Calculated properties

| formula | system | method | remark | segregation energy relative to the most stable site in bulk Rh (negative = favourable) [eV] |
|---|---|---|---|---|
| interphase-boundary diffusion of Zn along coincidence-matched Rh(111)/O-terminated α-quartz SiO2(0001) | matched at 13:4 surface cells, rotated by 13.9°, SiO2 strained by -1.5% and -1.5% | DFT-PBEsol | the same calculation in r2SCAN missed its lab check; an idealized interface | -0.96 |